At the r2SCAN level, tetragonal La8SnGe5 [I-4, tetragonal] (remark: metallic, and in good metals electrons carry most of the heat) shows a bulk/shear modulus ratio of 1.72, a longitudinal sound velocity of 3.80 km s⁻¹, a transverse acoustic velocity of 2.18 km s⁻¹, an average sound velocity of 2.42 km s⁻¹, a θ_D of 231 K and a κ_min of 0.47 W/m-K. At the r2SCAN level, orthorhombic V2Mn3Al [Cmmm, orthorhombic] shows a shear modulus of 85.0 GPa, a modulus of elasticity in tension of 200 GPa, a negative ratio of transverse to axial strain of 0.17, a density ρ of 5.94 g cm⁻³, a B of 102 GPa and a universal anisotropic index of 0.53. At the r2SCAN level, Gd2Hf2O5S2 [I4/mmm] shows a largest sphere-integrated spin magnetic moment of 6.93 μ_B. According to r2SCAN, YSc3Cu4 [P4/mmm] has an yttrium 4d density of states at the Fermi energy per eV per yttrium atom of 0.68, a scandium 3d density of states at the Fermi energy per eV per scandium atom of 0.78 and a copper 3d density of states at the Fermi energy per eV per copper atom of 0.095. According to r2SCAN, cubic LaPdCu4 [F-43m, cubic] has a small-sphere absorption in water over the 400–700 nm range of 19 μm²/μm³ and a small-sphere absorption in water over the 700–1350 nm range of 5.9 μm²/μm³. At the r2SCAN+rVV10 level, monoclinic SbBO3 [P21/c, monoclinic] shows an energy separation between the two highest valence bands of 0.49 eV. According to r2SCAN, tetragonal YTiGe [P4/nmm, tetragonal] has a ρλ along the worst axis of 64.2 ×10⁻¹⁶ Ω m² and a spin polarisation of the current of -15 %. At the r2SCAN level, trigonal CdZn3O4 [P3m1, trigonal] shows an energy separation between the two highest valence bands of 0.00 eV. At the r2SCAN level, orthorhombic SrPdCd2 [Cmcm, orthorhombic] shows a strontium 4d density of states at the Fermi energy per eV per strontium atom of 0.84, a palladium 4d density of states at the Fermi energy per eV per palladium atom of 0.15 and a cadmium 4d density of states at the Fermi energy per eV per cadmium atom of 0.007. According to r2SCAN, orthorhombic La3Cu3Au [Imm2, orthorhombic] has a plasma frequency ω_p of 3.05 eV, a root-mean-square Fermi velocity of 3.42 ×10⁵ m/s, a ρ_0λ product of 19.5 ×10⁻¹⁶ Ω m², a minimum plasma frequency of 2.73 eV, a max. plasma freq. of 3.52 eV and a ρλ along the most favorable axis of 15.7 ×10⁻¹⁶ Ω m². According to r2SCAN+rVV10, orthorhombic Y4As3Te [Pmmm, orthorhombic] has an average volume of yttrium atoms by Bader partitioning of 15.9 Å3, an average volume of arsenic atoms by Bader partitioning of 34.3 Å3 and an average volume of tellurium atoms by Bader partitioning of 37.7 Å3. According to r2SCAN, orthorhombic SrPt2Al5 [Immm, orthorhombic] has a number of electrons in occupied 5d states per Pt atom of 9.1, a barycentre of the filled part of the Pt 5d band referenced to the Fermi energy of -4.40 eV, a number of electrons in occupied 3p states per Al atom of 2.2 and a barycentre of the filled part of the Al 3p band referenced to the Fermi energy of -3.50 eV.